{"compound": "magnesium mercury selenide (MgHgSe₂)", "space_group": "P4̄m2", "system": "Se on the Hg site (Se_{Hg}), in the growth that favours it most", "method": "r2SCAN+rVV10 with HSE06 band edges", "defect formation energy at the valence band maximum (q = +2) [eV]": 0.64, "defect formation energy at the valence band maximum (q = +1) [eV]": 0.99, "defect formation energy at the valence band maximum (q = 0) [eV]": 1.52, "defect formation energy at the valence band maximum (q = -1) [eV]": 3.03, "defect formation energy at the valence band maximum (q = -2) [eV]": 4.31}
{"compound": "zinc gallate", "space_group": "Imma", "system": "Si substituting for Ga (Si_{Ga}), site 4e at 0 0.25 0.63, in the growth that favours it most", "method": "r2SCAN with HSE06 band edges", "defect formation energy at the valence band maximum (q = +1) [eV]": -1.97, "defect formation energy at the valence band maximum (q = 0) [eV]": 1.37}
{"compound": "cesium cadmium tin selenide (Cs₂CdSn₃Se₈)", "space_group": "P2₁2₁2₁", "system": "vacancy on the Sn sublattice (V_{Sn}), site 4a at 0.24 0.44 0.32, in the growth that favours it most", "method": "r2SCAN+rVV10 with HSE06 band edges", "remark": "further charges may be stable", "defect formation energy at the valence band maximum (q = +2) [eV]": -0.41, "defect formation energy at the valence band maximum (q = +1) [eV]": 0.54, "defect formation energy at the valence band maximum (q = 0) [eV]": 1.50, "defect formation energy at the valence band maximum (q = -1) [eV]": 3.00, "defect formation energy at the valence band maximum (q = -2) [eV]": 4.70, "defect formation energy at the valence band maximum (q = -3) [eV]": 7.53}
{"compound": "bismuth diselenide", "space_group": "C2/m", "system": "O substituting for Se (O_{Se}), site 4i at 0.35 0 0.39, in the growth that favours it most", "method": "r2SCAN+rVV10 with HSE06 band edges", "defect formation energy at the valence band maximum (q = 0) [eV]": 0.69}
{"compound": "monoclinic hafnium dioxide", "space_group": "P2₁/c", "system": "S substituting for O (S_{O}), site 4e at 0.43 0.17 0.66, in the growth that favours it most", "method": "r2SCAN with HSE06 band edges", "remark": "further charges may be stable", "defect formation energy at the valence band maximum (q = +4) [eV]": -4.40, "defect formation energy at the valence band maximum (q = +3) [eV]": -2.60, "defect formation energy at the valence band maximum (q = +2) [eV]": -1.65, "defect formation energy at the valence band maximum (q = +1) [eV]": 0.62, "defect formation energy at the valence band maximum (q = 0) [eV]": 2.17, "defect formation energy at the valence band maximum (q = -1) [eV]": 7.83}
{"compound": "CdSbS₂Cl", "space_group": "Pnma", "system": "Cd on the Sb site (Cd_{Sb}), in the growth that favours it most", "method": "r2SCAN with HSE06 band edges", "remark": "further charges may be stable", "defect formation energy at the valence band maximum (q = -1) [eV]": 1.75}
{"compound": "zinc tungsten nitride (ZnWN₂)", "space_group": "P6₃/mmc", "system": "Zn on the W site (Zn_{W}), in equilibrium with the phases into which the crystal would decompose", "method": "r2SCAN with HSE06 band edges", "defect formation energy at the valence band maximum (q = -1) [eV]": 4.41, "defect formation energy at the valence band maximum (q = -2) [eV]": 4.51}
{"compound": "magnesium pyrosulfate", "space_group": "P1̄", "system": "C substituting for O (C_{O}), site 2i at 0.22 0.52 0.86, in the growth that favours it most", "method": "r2SCAN with HSE06 band edges", "defect formation energy at the valence band maximum (q = +2) [eV]": -0.23, "defect formation energy at the valence band maximum (q = +1) [eV]": 1.55, "defect formation energy at the valence band maximum (q = 0) [eV]": 4.34, "defect formation energy at the valence band maximum (q = -1) [eV]": 8.76, "defect formation energy at the valence band maximum (q = -2) [eV]": 15.13}
{"compound": "barium gallium aluminum telluride (BaGaAlTe₄)", "space_group": "P4/nbm", "system": "La substituting for Ba (La_{Ba}), in the growth that favours it most", "method": "r2SCAN+rVV10 with HSE06 band edges", "defect formation energy at the valence band maximum (q = +1) [eV]": -0.72, "defect formation energy at the valence band maximum (q = 0) [eV]": 0.91}
{"compound": "α-titanium nitride bromide", "system": "vacancy on the N sublattice (V_{N}), in equilibrium with the phases into which the crystal would decompose", "method": "r2SCAN+rVV10 with HSE06 band edges", "remark": "further charges may be stable", "defect formation energy at the valence band maximum (q = +3) [eV]": -2.25}
{"compound": "arsenic(III) selenide", "space_group": "P1̄", "system": "vacancy on the As sublattice (V_{As}), site 2i at 0.06 0.13 0.16, in the growth that favours it most", "method": "r2SCAN+rVV10 with HSE06 band edges", "remark": "further charges may be stable; From another starting structure this defect rearranged the whole cell, so a lower form exists, its energies are upper limits, and its levels may be wrong", "defect formation energy at the valence band maximum (q = +1) [eV]": 0.66, "defect formation energy at the valence band maximum (q = 0) [eV]": 1.16, "defect formation energy at the valence band maximum (q = -1) [eV]": 1.75, "defect formation energy at the valence band maximum (q = -2) [eV]": 3.63, "defect formation energy at the valence band maximum (q = -3) [eV]": 5.13}
{"compound": "barium lanthanum silver sulfide (Ba₂LaAg₅S₆)", "space_group": "C2/m", "system": "Eu substituting for La (Eu_{La}), in the growth that favours it most", "method": "r2SCAN with HSE06 band edges", "defect formation energy at the valence band maximum (q = 0) [eV]": 0.43, "defect formation energy at the valence band maximum (q = -1) [eV]": 0.98}
{"compound": "ZnRh2Se4", "space_group": "Fd-3m", "system": "interstitial H, in the growth that favours it most", "method": "r2SCAN with HSE06 band edges", "remark": "further charges may be stable", "defect formation energy at the valence band maximum (q = +1) [eV]": 1.04, "defect formation energy at the valence band maximum (q = 0) [eV]": 2.00, "defect formation energy at the valence band maximum (q = -1) [eV]": 2.95}
{"compound": "anti-CdCl2-type cesium monoxide", "system": "vacancy on the Cs sublattice (V_{Cs}), in the growth that favours it most", "method": "r2SCAN+rVV10 with HSE06 band edges", "defect formation energy at the valence band maximum (q = +1) [eV]": 0.68, "defect formation energy at the valence band maximum (q = 0) [eV]": 1.36, "defect formation energy at the valence band maximum (q = -1) [eV]": 2.14}
{"compound": "SrLa2O4", "space_group": "Fd-3m", "system": "Cr on La's site, in the growth that favours it most", "method": "r2SCAN with HSE06 band edges", "defect formation energy at the valence band maximum (q = -3) [eV]": 15.68}
{"compound": "InSbS", "space_group": "C2/m", "system": "vacancy on the Sb sublattice (V_{Sb}), in the growth that favours it most", "method": "r2SCAN+rVV10 with HSE06 band edges", "defect formation energy at the valence band maximum (q = +1) [eV]": 1.79, "defect formation energy at the valence band maximum (q = 0) [eV]": 1.63, "defect formation energy at the valence band maximum (q = -1) [eV]": 2.16, "defect formation energy at the valence band maximum (q = -2) [eV]": 3.87, "defect formation energy at the valence band maximum (q = -3) [eV]": 4.47}
{"compound": "GeAs₂O₄", "space_group": "P2₁/c", "system": "F substituting for O (F_{O}), site 4e at 0.17 0.7 0.52, in the growth that favours it most", "method": "r2SCAN with HSE06 band edges", "remark": "further charges may be stable", "defect formation energy at the valence band maximum (q = +1) [eV]": -0.65, "defect formation energy at the valence band maximum (q = 0) [eV]": 1.17, "defect formation energy at the valence band maximum (q = -1) [eV]": 3.62}
{"compound": "copper tantalum oxide (Cu₃Ta₇O₁₉)", "space_group": "P6₃/m", "system": "vacancy on the O sublattice (V_{O}), site 4e at 0 0 0.16, in the growth that favours it most", "method": "r2SCAN with HSE06 band edges", "remark": "further charges may be stable", "defect formation energy at the valence band maximum (q = +2) [eV]": -0.08, "defect formation energy at the valence band maximum (q = +1) [eV]": 1.42, "defect formation energy at the valence band maximum (q = 0) [eV]": 3.19}
{"compound": "Er2Ge2O7", "space_group": "P41212", "system": "F on O's site, site 8b at 0.03 0.08 0.87, in the growth that favours it most", "method": "r2SCAN with HSE06 band edges", "defect formation energy at the valence band maximum (q = +1) [eV]": -2.50, "defect formation energy at the valence band maximum (q = 0) [eV]": 1.96, "defect formation energy at the valence band maximum (q = -1) [eV]": 5.71}
{"compound": "BaGe4O9", "space_group": "P321", "system": "Ge vacancy, site 6g at 0.15 0.66 0.59, in the growth that favours it most", "method": "r2SCAN with HSE06 band edges", "defect formation energy at the valence band maximum (q = -3) [eV]": 14.36, "defect formation energy at the valence band maximum (q = -4) [eV]": 17.91}
{"compound": "potassium hexahydroxoplumbate(IV)", "space_group": "R3̄", "system": "F substituting for O (F_{O}), in equilibrium with the phases into which the crystal would decompose", "method": "r2SCAN with HSE06 band edges", "defect formation energy at the valence band maximum (q = +1) [eV]": -1.82, "defect formation energy at the valence band maximum (q = -1) [eV]": 4.19, "defect formation energy at the valence band maximum (q = -2) [eV]": 8.13, "defect formation energy at the valence band maximum (q = -3) [eV]": 11.93}
{"compound": "La₂Ag₂O₂TeSe", "space_group": "P4mm", "system": "F substituting for Se (F_{Se}), in the growth that favours it most", "method": "r2SCAN with HSE06 band edges", "defect formation energy at the valence band maximum (q = +1) [eV]": 1.42, "defect formation energy at the valence band maximum (q = 0) [eV]": 2.31, "defect formation energy at the valence band maximum (q = -1) [eV]": 3.21}
{"compound": "CsSmSiS₄", "space_group": "P2₁2₁2₁", "system": "Ba substituting for Cs (Ba_{Cs}), in the growth that favours it most", "method": "r2SCAN+rVV10 with HSE06 band edges", "remark": "further charges may be stable", "defect formation energy at the valence band maximum (q = +1) [eV]": -1.69}
{"compound": "AgIn₂SbTe₂", "space_group": "Cmc2₁", "system": "vacancy on the Sb sublattice (V_{Sb}), in the growth that favours it most", "method": "r2SCAN+rVV10 with HSE06 band edges", "defect formation energy at the valence band maximum (q = 0) [eV]": 0.93, "defect formation energy at the valence band maximum (q = -1) [eV]": 1.00}